DFT results

DFT (r2SCAN) gives the Hf2N(10-10) surface (P-3m1) (16.7 Å thick layer) a γ_surf of 2.78 J m⁻².